Calculated properties

AlH₂Cl* → AlHCl* + H* on Ir(111) / rev-vdW-DF2 (remark: this method missed its lab check) / saddle-point energy with respect to the gaseous reactant: -3.98 eV
reaction Ru(C6H6)(chd)* → Ru(cyclo[CCHCHCHCHCH])(chd)* + H* on Ru(0001) precovered with 10.1 H per nm², 1.59 nm² cell, chd: 1,3-cyclohexadiene / RPBE//rev-vdW-DF2 (remark: the search may have missed a lower arrangement of the layer; any barrier to entering the layer is left out) / saddle-point energy with respect to the gaseous reactant: 1.02 eV